| formula | case | functional | remark | harmonic normal-mode frequency [cm^-1] |
|---|---|---|---|---|
| Si(100)-(2×1), with one H on each dimer atom | band of the symmetric C-H stretch of CH2 bonded to C and Si (mixed with the C-H stretch of CH2 bonded to two C; one mode per cell) at the reacting site after the step Si-H* + Si(nPr)(OMe)3 → Si-Si(nPr)(OMe)2* + MeOH, 1.2 nm² cell | rev-vdW-DF2 | the product may have lower forms | 2916 |
| α-cristobalite SiO<sub>2</sub>(101) with a single-silanol density of 4.9 nm⁻² | band of the rock of CH3 bonded to C (mixed with the wag of CH2 bonded to C and Si; one mode per cell) at the reacting site after the step O-H* + Si(nPr)(OMe)3 → O-Si(nPr)(OMe)2* + MeOH, cell area 1.6 nm² | DFT (PBEsol) | such values missed their lab check in r2SCAN+rVV10; the product may have lower forms | 998 |